DFT results

Task: estimate the r²SCAN result for a (001) slab of CaFeO₃ (calcium ferrate(IV)) in Pnma (2 O termination above O).
Answer: tensile surface stress averaged over directions 1.6 N/m